First-principles data

- Ni at the Σ11 [1-10] symmetric tilt grain boundary with (113) boundary plane in fcc Rh, substitutional solute on the Rh site, 1.19 atoms nm⁻²: PBEsol + Landauer transport (remark: the same calculation in r2SCAN missed its lab check on pure metals' clean boundaries; what a magnetic solute adds depends strongly on the functional; the functionals differ on the solute's moment; may not be converged; its magnetic state is unsure) additional specific resistance due to the solute 0.016 fΩ m², AR 0.217 fΩ m², mean probability of electron backscattering at the interface 33.7 %, Landauer G/A 1.556 ×10¹⁵ S/m²
- CF2-adsorbed hydroxylated bixbyite Y2O3 (111) surface, 3.1 bridging OH groups/nm², coverage 0.52 per nm², reacted: split into CO (with O from the surface, on Y) and 2 × F (on Y), 2 C-F bonds opened: rev-vdW-DF2//r²SCAN+rVV10 (remark: not checked against measurements; other products may be lower) reactive adsorption energy E_ads vs. gas-phase adsorbate (more negative = stronger binding) -4.98 eV
- Zr at the Σ7 symmetric tilt grain boundary with [0001] tilt axis and (21-30) boundary plane in hcp Ru, X_Ru substitutional at the GB, distance to GB plane 2.7 Å, one X atom per 0.61 nm²: r2SCAN (remark: this method missed its lab check) segregation energy relative to a substitutional site in bulk Ru (negative = favorable segregation) -1.29 eV
- MgO (magnesia) (space group Fm-3m), fully relaxed (111)[1-10] shear deformation: PBEsol (remark: past the first instability in r2SCAN) τ_true(γ = 17.5%) 15.8 GPa, τ_true(γ = 21%) 17.1 GPa, τ_true(γ = 24.5%) 17.8 GPa, τ_true(γ = 28%) 17.9 GPa, τ_true(γ = 31.5%) 17.4 GPa
- production of SiH3⁻ plus SiH by dissociative attachment of a free electron to vapor-phase SiH3SiH: B2GP-PLYP-D3(BJ)//ωB97X-D3(BJ) (remark: not checked against measurements) thermodynamic energy threshold E_thr at 0 K 1.32 eV
- the reaction SiH3CH2CHCH2* → CH2CHCH2* + SiH3* on Ni-terminated δ-Ni2Si(100) (axes b < a < c): RPBE//rev-vdW-DF2 (remark: the barrier may be too low, as DFT didn't follow the whole path; it probably has a faster way to split) intrinsic activation energy of the surface step, from the adsorbed reactant 1.35 eV, transition-state level on the energy profile, with the gas-phase reactant as zero -0.28 eV
- surface-bound Ti(CH3CH(CH3)OH)(NH) on TiN(100) with mixed nitrogen–titanium termination: rev-vdW-DF2 (remark: this method missed its lab check) formation energy relative to Ti(s), CH4(g), H2O(g), NH3(g) and H2(g) 1.29 eV
- C segregant at the N-terminated Cu(111)/WC-type TaN(0001) coincidence interface, 1 solute per 0.66 nm², 4:3 surface unit cell match, twist angle 30°, TaN strain -0.6% and -0.6%: RPBE (remark: not checked against measurements; an idealized interface, with no sites tried inside the TaN) E_seg at the most stable segregation site, relative to an interstitial site in bulk Cu (negative if bound) -0.32 eV
- beta-silicon nitride, C-C pair (C_Si–C_Si), charge +1, spin 1/2, about Cs symmetry, nucleus: N with 1 C at 1.53 Å and 2 Si at 1.76 to 1.77 Å, 2.41 Å from the atom with the most spin, mean of 2 alike: r²SCAN on HSE06 geometries atomic spin population (Voronoi partitioning) 0.039 electrons
- gas-phase reaction Si(nPr)(OMe)3 + NH3 → Si(nPr)(NH2)(OMe)2 + MeOH: ωB97M-V//PBE0-D3(BJ) (remark: not checked against measurements) enthalpy of reaction at 298 K 47.5 kJ mol⁻¹, Gibbs free energy change of the reaction at 298 K and 1 bar 42 kJ mol⁻¹, Gibbs free energy change of the reaction at 500 K and 1 bar 35 kJ mol⁻¹, Gibbs free energy change of the reaction at 700 K and 1 bar 28 kJ mol⁻¹
- NiSi(010) (clean surface, Pnma indexing, b = shortest axis), surface Ni atom (bonded to 4 Si, and to S of the adsorbate; level with the adsorbate-free surface's top heavy atom) beside adsorbed atomic S, coverage 0.89 × 10¹⁴ cm⁻²: r²SCAN ΔSCF on r²SCAN+rVV10 geometries (remark: its lab check passed, but had no case like this; the thin slab distorts; the surface is metastable, as it has a lower form; a bond of the surface opens) Ni 2p3/2 core-level shift with respect to the substrate line -0.74 eV, Ni 2p3/2 XPS shift due to initial-state effects, measured from the substrate's own peak -0.70 eV, final-state contribution to the Ni 2p3/2 core-level shift relative to the substrate peak -0.04 eV
- reaction Nb(CH3O)5(g) + 2 SiCl4(g) → NbSi2(s) + 5 CO(g) + 7/2 H2(g) + 8 HCl(g): r²SCAN+rVV10//rev-vdW-DF2 (remark: this method missed its lab check, putting depositions too far uphill) ΔE_rxn (electronic) 17.01 eV, ΔG at 200 °C with each gas at 1 bar 6.42 eV, ΔG at 300 °C with each gas at 1 bar 4.60 eV, ΔG at 400 °C with each gas at 1 bar 2.77 eV
- amorphous SiO2 with 4.1 Si-CH3 per nm², etch step (*O)3Si(CH3) + HF(g) + H2O(g) → (*O)2SiF(CH3) + *OH + H2O(g) (HF breaking the Si-O back bond, with H2O as the proton's relay), at the Si that starts bonded to O at 1.61, O at 1.64, O at 1.66 and C at 1.84 Å, whose 1.66 Å bond breaks, 1.45 nm² cell: r²SCAN+rVV10 (remark: may include the release of crowding strain; one patch of a glass that a learned potential made; one site of one small amorphous model) slab HOMO energy vs. vacuum after reaction, with any gas-phase product removed -7.09 eV, E_LUMO − E_vac of the slab (after the step, any gaseous product desorbed) -1.26 eV, post-reaction outward dipole of the simulation cell minus that of the pre-reaction surface (any gas-phase product excluded) -0.11 e Å
- Co on Mo's site in free-standing monolayer 2H-MoSe2: r²SCAN+rVV10 with spin–orbit coupling (remark: such values missed their lab check) (0/-) charge transition level above the VBM 1.06 eV, (0/-) charge transition level below the CBM 0.40 eV, vacuum-referenced (0/-1) charge transition level -4.42 eV, (-/2-) charge transition level above the VBM 1.84 eV, (-/2-) charge transition level below the CBM -0.38 eV, vacuum-referenced (-1/-2) charge transition level -3.64 eV
- La7Rh3 (space group P63mc), at the r2SCAN equilibrium geometry: PBEsol + Boltzmann transport with a constant relaxation time (remark: the same calculation in r2SCAN missed its lab check on Hall coefficients for a constant mean free path) 295 K ordinary Hall coeff. (low field, B along a, − for electrons, + for holes) 4.50 ×10⁻¹⁰ m³/C, 295 K low-field ordinary Hall coefficient (B along c, electrons negative, holes positive) 7.11 ×10⁻¹⁰ m³/C, directional mean of the ordinary Hall coefficient for ω_cτ ≪ 1 at 295 K (R_H < 0 for electrons) 5.37 ×10⁻¹⁰ m³/C
- amorphous In-Zn mixed oxide with a molar In-to-Zn ratio of 1:3, O atom (bonded to 2 In and 1 Zn at 1.95 to 2.25 Å), defect-free quenched configuration #1: r2SCAN (remark: such values missed their lab check; a learned potential made the glass) ¹⁷O quadrupole coupling C_Q (eQV_zz/h) -4.70 MHz, EFG asymmetry parameter η 0.84
- HfCl4/Ir(111), clean surface, associative (non-dissociative) adsorption at 0.98 nm⁻²: RPA@PBEsol//r²SCAN+rVV10 (remark: not checked against measurements) adsorption energy E_ads (negative = exothermic) -1.87 eV
- gas-phase dissociation TaCl2(NMe2) → TaCl(NMe2) + Cl: r²SCAN-D4//ωB97X-D3(BJ) (remark: not checked against measurements; a ground state's spin is unsure) bond dissociation energy (BDE) at 0 K 4.92 eV
- SiHCl3 adsorbed on bare β-Ga2O3(010), coverage 0.73 per nm², intact: RPBE-D3//r²SCAN+rVV10 (remark: not checked against measurements; the surface is metastable, as it has a lower form; at best metastable, as a reacted form is lower in r2SCAN+rVV10) adsorption energy E_ads (negative = exothermic) -1.34 eV
- Si(100)-(2×1), with one H on each dimer atom, reaction Si-H* + aniline → Si-NHPh* + H2, 1.18 nm² cell, gas at 10 Pa: transition-state theory on optB88-vdW//r²SCAN+rVV10 (remark: r2SCAN+rVV10 missed its lab check on sticking probabilities; a lower path may exist; with estimated vibrations) log10 of the net rate per site in s⁻¹ at 150 °C, ignoring competing reactions -15.8, log10 of the net rate per site in s⁻¹ at 250 °C, ignoring competing reactions -13.0, log10 of the net rate per site in s⁻¹ at 350 °C, ignoring competing reactions -11.0, log10 of the net rate per site in s⁻¹ at 450 °C, ignoring competing reactions -9.6
- formation of the F⁺ fragment ion from gaseous C2F5⁺ by neutral loss of C2F4, parent molecule: pentafluoroethyl radical: ωB97M-V//ωB97X-D3(BJ) (remark: not checked against measurements) D(0 K) 11.40 eV
- gaseous AlF3(PMe3), name: trifluoro(trimethylphosphine)aluminium: binary-encounter-Bethe (BEB) theory on Hartree-Fock orbitals with an ωB97M-V threshold (remark: not checked against measurements) total cross section for ionization by electron impact at 12 eV 0.163 Å², total cross section for ionization by electron impact at 15 eV 0.639 Å², total cross section for ionization by electron impact at 20 eV 3.23 Å², total cross section for ionization by electron impact at 30 eV 8.45 Å², total cross section for ionization by electron impact at 50 eV 13.5 Å², total cross section for ionization by electron impact at 70 eV 15.1 Å²
- gaseous Ir(MeCp)2⁻, singlet, anion of: bis(methylcyclopentadienyl)iridium: ωB97X-D3(BJ) zero point energy (ZPE) 6.014 eV
- I⁻ production by DEA to gas-phase SiHI with SiH as the neutral fragment: PBE0-D3(BJ)//ωB97X-D3(BJ) (remark: not checked against measurements) thermodynamic energy threshold E_thr at 0 K 0.08 eV
- amorphous InGaZnO4 of low density (5.53 g/cm³), H atom (of a hydroxyl; nearest O at 0.982 and 1.74 Å; its O has Ga at 2.09 Å (which has 5 O), In at 2.32 Å (5 O), In at 2.49 Å (6 O)) at interstitial H (charge -1; as a hydroxyl; nearest metals Ga at 2.6 Å, Ga at 2.7 Å, Zn at 2.8 Å, In at 2.9 Å and In at 3.0 Å): r2SCAN (remark: such values missed their lab check, which had only other elements; a learned potential made the glass; metals trap two of the electrons, and in HSE06 such forms are almost never as stable as charge +1; includes a lasting rearrangement of the glass) C_Q(²H) 0.238 MHz, EFG asymmetry parameter η 0.02
- HfO2 (hafnia) (space group Pca21), hafnium–oxygen divacancy (Va_Hf–Va_O), charge -3, spin 1/2, on the O site with 3 Hf at a mean 2.10 Å, about C1 symmetry, nucleus: Hf with 6 O at 2.02 to 2.24 Å, with the most spin: HSE06 (remark: hardly checked against measurements for such a metal; the electron may be partly the host's own; the orbital term is left out, and may be large; the isotropic part lacks core polarization) Hf-177 isotropic HFCC 234 MHz, axial hyperfine constant b of hafnium-177 with A∥ = a + 2b 10.8 MHz
- V_O with added H near the a-SiO2/a-InGaZnO4 interface (model 2), 6.4 Å into the a-InGaZnO4 from interface 2: TASK (remark: one site in one model; the glass itself may hold the carrier; the passivant doesn't stay bonded at the defect; includes a wider rearrangement of the stack; the same calculation in HSE06 missed its lab check) (+3/+1) charge transition level above the VBM of amorphous InGaZnO4 2.17 eV
- CH3N adsorbed on Mo(111): r²SCAN+rVV10//rev-vdW-DF2 (remark: the same calculation in rev-vdW-DF2 missed its lab check) ΔE_form with CH4, NH3 and H2 gases as the energy reference 0.00 eV
- Si(NH2)2F-NHSiH3 + H2O reaction in aqueous solution (Si–N cleavage, silicon nitride cluster model), associative mechanism, in pure water, 3 extra water molecules treated explicitly: ωB97M-V/SMD//B3LYP-D4 (remark: this method missed its lab check; the change with temperature is unreliable; ωB97M-V's Si-N barriers are far below those from measured etch rates) Gibbs energy of activation at 80 °C taken as the largest increase from the reactants or any preceding minimum 76.0 kJ mol⁻¹, base-10 logarithm of the per-bond Eyring rate (s⁻¹) in neat water at 80 °C 1.6, Gibbs energy of activation at 160 °C taken as the largest increase from the reactants or any preceding minimum 93.3 kJ mol⁻¹, base-10 logarithm of the per-bond Eyring rate (s⁻¹) in neat water at 160 °C 1.7
- wet chemical oxidation of the Si-Si bond of SiH(SiH3)2-SiH3 (Si cluster model) with aqueous H2SO5, one-step oxidation mechanism, with 3 additional explicit waters, etchant as a preformed complex at 1 M: PBE0-D3(BJ)/SMD//B3LYP-D4 (remark: this method missed its lab check) Gibbs energy of activation at 25 °C taken as the largest increase from the reactants or any preceding minimum 114.6 kJ mol⁻¹, log10 of the per-bond transition state theory rate in s⁻¹ at 25 °C with 1 M preformed etchant complex -7.3
- Cu(111) with an adatom, reaction Cu* + Htfac(g) → Cu(tfac)(g) + 0.5 H2(g) (tfac = trifluoroacetylacetonate) at the added Cu atom (originally bonded to 3 Cu), A = 1.37 nm² per surface cell: rev-vdW-DF2//r²SCAN+rVV10 (remark: not checked against measurements) ΔE_rxn per atom removed (overall reaction) 1.36 eV
- aqueous cleavage of the B-O bond of [B(OH)2(OOH)-OH]⁻ by H2O2 (keeping its O-O bond), 3 further explicit waters, etchant at 1 mol/L, an alternative to the lowest path found, dissociative path: r²SCAN-D4/SMD//B3LYP-D4 (remark: this method missed its lab check) Gibbs energy of activation at 25 °C taken as the largest increase from the reactants or any preceding minimum 51.3 kJ mol⁻¹